crystal & system & theory & remark & ¹⁷⁷Hf Fermi contact hyperfine interaction [MHz] & ¹⁷⁷Hf anisotropic hyperfine parameter b (A∥ = a + 2b) [MHz] \\
\hline
monoclinic hafnium oxide & Ba-Ti pair (Ba$_{Hf}$–Ti$_{Hf}$), charge -1, spin 1/2, about C1 symmetry, nucleus: Hf with 7 O at 2.01 to 2.32 Å, 2.11 Å from the atom with the most spin & PBEsol on HSE06 geometries & this charge is never the stable one; the isotropic part lacks core polarization & -12.3 & -0.31 \\